First-principles data

With HISS, we obtain for interstitial O in amorphous InGaZnO4 (cooled at 3 K/ps) (at a site where it rests at charge 0 as a peroxide ion, with O bonded to In at 2.19 Å, In at 2.22 Å, Zn at 2.26 Å, and O bonded to Ga at 2.10 Å, Zn at 2.11 Å, Fermi level at the conduction band minimum, against ½O2) (remark: a learned potential made the glass; not checked against measurements, and a related check on crystals missed; a single hole may be bound too weakly; one site in one model) a formation energy in charge state -1 of -0.24 eV.
With HISS, we obtain for an O vacancy near the interface of monoclinic ZrO2(001) on amorphous SiO2 (1.5 Å into the monoclinic ZrO2 from interface 1, at a site bonded to 3 Zr, Fermi level at the VBM of monoclinic ZrO2, against O2 molecules) (remark: one site in one model; not checked against measurements) a defect formation energy in charge state +1 of 2.38 eV, a defect formation energy in charge state 0 of 7.01 eV, a defect formation energy in charge state -1 of 12.51 eV and a defect formation energy in charge state -2 of 18.97 eV.